First-principles data

Compound	Space group	Case	Functional	Remark	Result
α-AlF3(01-12) carrying one AlF3 adspecies	-	ligand transfer F* + AlCl(CH3)2 → CH3* + AlFCl(CH3), which hands CH3 to the added Al atom (originally bonded to 5 F; already with 2 CH3 in place of as many F), lateral cell area of 1.92 nm²	ωB97M-V//r²SCAN+rVV10	not checked against measurements; other bonds change too	overall reaction energy, separated reactants to separated products 0.13 eV; reaction energy from the separated reactants to the adsorbed products, before desorption -1.69 eV; desorption energy (E_des) of the gas-phase product 1.82 eV
α-cristobalite SiO2(101) with 4.9 single silanols per nm²	-	Si atom (in Cl4HOSi2; bonded to 3 Cl and Si) of the adsorbed product of the step O-Si(SiCl3)Cl2* + H2O → O-Si(SiCl3)Cl(OH)* + HCl (earlier: Si2Cl6 binds at O-H and loses Cl as HCl; SiCl3 = trichlorosilyl), coverage 0.61 per nm²	r²SCAN ΔSCF on r²SCAN+rVV10 geometries	its lab check passed, but had no case like this; the product may have lower forms	Si 2p3/2 core-electron binding energy (CEBE) from the adsorbate-free substrate's vacuum level on a scale anchored to one measured line 108.75 eV; Si 2p3/2 binding energy shift relative to the substrate peak 0.10 eV; Si 2p3/2 XPS shift due to initial-state effects, measured from the substrate's own peak 0.80 eV; ΔBE_final(Si 2p3/2) vs. substrate peak -0.70 eV
single Mo adatom on bare C54-TiSi2(001)	-	adsorption only, no surface reaction	DFT-PBEsol	the same calculation in r2SCAN+rVV10 missed its lab check; rests on an intact structure that is metastable against reacting with the surface; the thin slab distorts; the surface is metastable, as it has a lower form	atomic binding energy to the surface, referenced to the atom in vacuum (positive if bound) 5.03 eV
RuAl	Pm-3m	Ar(Al)	DFT-r2SCAN	-	relaxation volume in a 216-site supercell 6.0 Å3; nearest defect atom–Ru distance 2.60 Å; Bader charge on the Ar point-defect atom -0.16 e
Pt_4 on clean GaN(10-10)	-	adsorption only, no surface reaction	DFT-PBEsol	the same calculation in r2SCAN+rVV10 missed its lab check	energy of the heaped or upright form less the flat-lying form 0.30 eV
V_O–2F complex near the interface of a-HfO2 on a-InGa3Zn2O8	-	a-HfO2 side of interface 1, d = 2.0 Å	DFT-HSE06	one site in one model; not checked against measurements	Eb relative to 2 free F atoms (positive if bound), at fixed charge q = +1 8.50 eV; Eb relative to 2 free F atoms (positive if bound), at fixed charge q = 0 11.12 eV
m-HfO2	-	Au(i), charge 0, spin 1/2, about C1 symmetry, nucleus: O with 3 Hf at 2.08 to 2.12 Å, 2.65 Å from the atom with the most spin	DFT-HSE06	this charge is never the stable one	integrated p spin density inside the atomic PAW sphere 0.021 electrons
the aqueous conversion of [GaCl3(H2O)] (tetrahedral, singlet) to [GaCl3(H2O)2] (trigonal bipyramidal, singlet)	-	balanced by liquid water	ωB97M-V/SMD//B3LYP-D4 with 12 explicit outer waters and a learned potential's vibrations	not checked against measurements; unsure by about 10 kJ/mol	ΔG° at 25 °C 0.0 kJ/mol
ligand dissociation AlH2(acac)* → acac* + AlH2* on the (111) facet of Cu	-	acac: acetylacetonate	r²SCAN+rVV10//rev-vdW-DF2	this method puts whole depositions too far uphill	reaction energy with each species adsorbed separately 1.85 eV
the gas-phase dissociative ionization e⁻ + FeOF → FeF + O⁺ + 2 e⁻	-	-	r²SCAN-D4//ωB97X-D3(BJ)	not checked against measurements; a ground state's spin is unsure	thermochemical threshold at 0 K 18.59 eV
gaseous Ta(NtBu)Cl3⁻	-	doublet, anion of: (tert-butylimido)trichlorotantalum	ωB97X-D3(BJ)	-	least positive Hirshfeld spin population of any chlorine atom 0.02; maximum Hirshfeld net spin (α − β) at any one chlorine centre 0.08
gas-phase reaction InH3(PMe3) → InH3 + PMe3	-	-	a collision-limit estimate on r²SCAN-D4//PBE0-D3(BJ)	not checked against measurements	upper-bound log10 k(p→∞) at 200 °C, with k in s⁻¹ 6.8; upper-bound log10 k(p→∞) at 300 °C, with k in s⁻¹ 8.5; upper-bound log10 k(p→∞) at 400 °C, with k in s⁻¹ 9.8